Computed values

[HSE06 on r²SCAN+rVV10 geometries] wurtzite GaN with Ca on 12.5% of the cation sites and compensating vacancies on 4.17% of the N sites, no applied stress, one SQS realization with cell contents Ga42Ca6N46 (remark: this method missed its lab check): calculated electronic band gap (counting any defect levels) = 1.26 eV
[HSE06 on r²SCAN+rVV10 geometries] La-doped wurtzite GaN with La on 16.7% of cation sites, -3% biaxially strained (0001) film, disorder represented by a single Ga40La8N48 SQS, concerted polarization flip through the flat-layered hexagonal structure: calculated electronic band gap (at the transition state) = 1.94 eV
[HSE06 on r²SCAN+rVV10 geometries] wurtzite AlN with Sc on 27.1% of the cation sites, (0001) film at -1% biaxial strain, one quasi-random Al35Sc13N48 cell (remark: this method missed its lab check): calculated electronic band gap (counting any defect levels) = 4.93 eV
[HSE06 on r²SCAN+rVV10 geometries] antipolar orthorhombic (Pbca) ZrO2 with Si on 6.25% of the cation sites, clamped to the polar phase's (001) plane at +2% biaxial strain, in its own lowest orientation, one quasi-random Zr30Si2O64 cell (remark: not checked against measurements): calculated electronic band gap (counting any defect levels) = 5.14 eV
[r²SCAN] monolayer GeS in the SnS structure, energy-minimized from a polar starting model (remark: not checked against measurements): calculated electronic band gap = 2.06 eV
[HSE06] (Mg, Ta) co-doped monoclinic ZrO2 (P21/c) with 3.12% Mg and 6.25% Ta on the cation sites, no applied stress, one SQS realization with cell contents Zr29Ta2MgO64 (remark: not checked against measurements): calculated electronic band gap (counting any defect levels) = 5.11 eV
[HSE06 on r²SCAN+rVV10 geometries] magnesium- and titanium-codoped wurtzite GaN, with 25% and 25% of cation sites occupied, respectively, fully relaxed, one Ga24Mg12Ti12N48 SQS, uniform switching through the layered hexagonal (P6_3/mmc) structure: calculated electronic band gap (at the transition state) = 2.06 eV
[HSE06 on r²SCAN+rVV10 geometries] layered hexagonal (held flat) GaN with Li on 8.33% of the cation sites and Nb on 8.33% of the cation sites, stress-free, one quasi-random Ga40Li4Nb4N48 cell (remark: this method missed its lab check): calculated electronic band gap (counting any defect levels) = 1.72 eV
[LDA] t-phase ZrO2 (P42/nmc) with 6.25% Be (cation-site basis) and 3.12% compensating O vacancies (O-site basis), no applied stress, one SQS realization with cell contents Zr30Be2O62 (remark: not checked against measurements): calculated electronic band gap (counting any defect levels) = 3.94 eV
[r²SCAN] tetragonal (P42/nmc) Hf0.5Zr0.5O2, clamped to the polar phase's (101) plane at +2% biaxial strain, in its own lowest orientation, one quasi-random Hf16Zr16O64 cell (remark: not checked against measurements; the tetragonal cell is distorted, and is tetragonal only on average): calculated electronic band gap = 4.82 eV
[HSE06 on r²SCAN+rVV10 geometries] calcium- and titanium-codoped wurtzite GaN, with 8.33% and 8.33% of cation sites occupied, respectively, stress-free, one Ga40Ca4Ti4N48 SQS, most favourable unconstrained ferroelectric reversal path identified in a cell of 48 f.u.: calculated electronic band gap (at the transition state) = 2.92 eV
[G0W0@PBEsol on r²SCAN+rVV10 geometries] Ruddlesden-Popper form of Ba2TiO4, (001) film at 0% biaxial strain, space group Fmm2 (remark: not checked against measurements): calculated electronic band gap = 4.08 eV
[HSE06 on r²SCAN+rVV10 geometries] antipolar Pbca-ZrO2 with 18.8% of the host cations replaced by ytterbium and 4.69% of the oxygen sites left vacant to compensate, no applied stress, one SQS realization with cell contents Zr26Yb6O61 (remark: not checked against measurements; a more distorted form of the stress-free antipolar phase is lower; 4f levels left out): calculated electronic band gap (counting any defect levels) = 5.21 eV
[HSE06 on r²SCAN+rVV10 geometries] rutile-structured TiO2 with Ti-site Zr substitution (1 in 8 f.u.), (110) film coherently strained to IrO2, space group P1 (remark: not checked against measurements; for one orientation of the dopants): calculated electronic band gap = 3.63 eV
[r²SCAN] tetragonal (P42/nmc) ZrO2 with Mg on 3.12% of the cation sites and compensating vacancies on 1.56% of the O sites, clamped to the polar phase's (111) plane at 0% biaxial strain, in its own lowest orientation, one quasi-random Zr31MgO63 cell (remark: not checked against measurements): calculated electronic band gap (counting any defect levels) = 4.53 eV
[HSE06 on r²SCAN+rVV10 geometries] B-doped wurtzite AlN with B on 16.7% of cation sites, (0001) film, +1% biaxial strain, one Al40B8N48 SQS, lowest-barrier unconstrained switching path found, 48 f.u.: calculated electronic band gap (at the transition state) = 5.01 eV
[r²SCAN+rVV10] TiO2/SiO2 superlattice (rutile phase, (001) stacking), period: 2 + 1 cation planes, stress: zero, space group: P21/c (remark: not checked against measurements): calculated electronic band gap = 1.82 eV
[HSE06 on r²SCAN+rVV10 geometries] zinc- and molybdenum-codoped wurtzite AlN, with 6.25% and 2.08% of cation sites occupied, respectively, fully relaxed, one Al44Zn3MoN48 SQS, uniform switching through the layered hexagonal (P6_3/mmc) structure: calculated electronic band gap (at the transition state) = 1.46 eV
[HSE06 on r²SCAN+rVV10 geometries] Ruddlesden-Popper phase Sr2TiO4 with 1 Pb substituted for Sr in a cell of 4 formula units, stress-free, space group Cm (remark: not checked against measurements): calculated electronic band gap = 2.30 eV
[PBEsol] Sc-doped layered hexagonal GaN (16.7% of cation sites, layers held flat), Ga40Sc8N48 SQS supercell, one configuration, coherent with wurtzite (0001) at 0% biaxial strain (remark: the same calculation in HSE06 missed its lab check): calculated electronic band gap (counting any defect levels) = 1.95 eV
[HSE06 on r²SCAN+rVV10 geometries] t-phase Hf0.5Zr0.5O2 (P42/nmc) with 3.12% Be (cation-site basis) and 1.56% compensating O vacancies (O-site basis), coherent with the (111) plane of the polar phase at +2% biaxial strain, in its own most stable orientation, one SQS supercell (Zr16Hf15BeO63) (remark: not checked against measurements; the tetragonal cell is distorted, and is tetragonal only on average): calculated electronic band gap (counting any defect levels) = 5.64 eV
[PBEsol] Hf0.5Zr0.5O2 in the polar orthorhombic Pca2_1 structure with La replacing 12.5% and Si replacing 6.25% of the cations, charge-balanced by vacancies on 3.12% of the O sites, no applied stress, one SQS realization with cell contents Hf13Zr13La4Si2O62 (remark: not checked against measurements): calculated electronic band gap (counting any defect levels) = 3.69 eV
[HSE06] monoclinic (P21/c) Hf0.5Zr0.5O2 where Ta occupies 6.25% of the cation sites and N occupies 3.12% of the anion sites, no applied stress, one SQS realization with cell contents Hf15Zr15Ta2O62N2 (remark: not checked against measurements): calculated electronic band gap (counting any defect levels) = 4.93 eV
[r²SCAN+rVV10] 6.25 cat.% Y + 3.12 cat.% Ce co-doped tetragonal Hf0.5Zr0.5O2 (P42/nmc) with compensating O vacancies on 1.56% of O sites, no applied stress, one SQS realization with cell contents Zr15Hf14Y2CeO63 (remark: not checked against measurements): calculated electronic band gap (counting any defect levels) = 2.46 eV
[r²SCAN+rVV10] polar o-ZrO2 with 3.12% of the cations replaced by Ba and 1.56% of the O sites left vacant as compensation, (111) film, -1% epitaxial strain, one Zr31BaO63 SQS supercell (remark: not checked against measurements): calculated electronic band gap (counting any defect levels) = 4.21 eV
[PBEsol] monoclinic (P21/c) Hf0.5Zr0.5O2 with Sr on 3.12% of the cation sites and compensating vacancies on 1.56% of the O sites, clamped to the polar phase's (001) plane at -2% biaxial strain, in its own lowest orientation, one quasi-random Zr16Hf15SrO63 cell (remark: not checked against measurements): calculated electronic band gap (counting any defect levels) = 3.79 eV
[HSE06 on r²SCAN+rVV10 geometries] 180° ferroelectric domain wall parallel to (100) in the polar orthorhombic (Pca2_1) phase of HfO2, with the tetragonal pattern reversed and the polar layers in register, at -1% biaxial strain across the polar axis (remark: not checked against measurements): calculated electronic band gap (of a single domain, on the supercell's k-mesh) = 6.12 eV, calculated electronic band gap (with the walls, on the supercell's k-mesh) = 5.89 eV, valence band maximum relative to that of a single domain = 0.18 eV, conduction band edge relative to a single domain's = -0.06 eV
[LDA] Ce-doped tetragonal Hf0.5Zr0.5O2 (P42/nmc) with 18.8% of the cation sites substituted, no applied stress, one SQS realization with cell contents Hf13Zr13Ce6O64 (remark: not checked against measurements; the tetragonal cell is distorted, and is tetragonal only on average): calculated electronic band gap (counting any defect levels) = 2.13 eV
[HSE06 on r²SCAN+rVV10 geometries] vacancy-compensated Er-doped Hf0.5Zr0.5O2 (monoclinic, P21/c) with 6.25% Er on cation sites and 1.56% vacancies on O sites, coherent with the (001) plane of the polar phase at -2% biaxial strain, in its own most stable orientation, one SQS supercell (Hf15Zr15Er2O63) (remark: not checked against measurements; 4f levels left out): calculated electronic band gap (counting any defect levels) = 5.25 eV
[r²SCAN+rVV10] tetragonal (P42/nmc) Hf0.5Zr0.5O2 with Yb on 12.5% of the cation sites and compensating vacancies on 3.12% of the O sites, stress-free, one quasi-random Hf14Zr14Yb4O62 cell (remark: not checked against measurements; 4f levels left out): calculated electronic band gap (counting any defect levels) = 4.44 eV
[HSE06 on r²SCAN+rVV10 geometries] an α-In2Se3-type monolayer of Ga2S3, at -1% biaxial strain, relaxed from a polar start, fourfold metal below and sixfold above (remark: not checked against measurements): calculated electronic band gap = 2.71 eV
[LDA] 3-layer stack of GaS in AbbA BccB AbbA stacking, stacking sequence read from the bottom up, capital letters denote anions (remark: not checked against measurements): calculated electronic band gap = 1.74 eV